First-principles data

According to r²SCAN on HSE06 geometries, a S–vacancy defect pair (S_N–V_Ga) in hexagonal GaN (charge 0, spin 1, about C1 symmetry) has a total spin-up minus spin-down population of the Ga atoms of -0.02 electrons, a total spin-up minus spin-down population of the N atoms of 1.97 electrons and a total spin-up minus spin-down population of the S atoms of 0.06 electrons.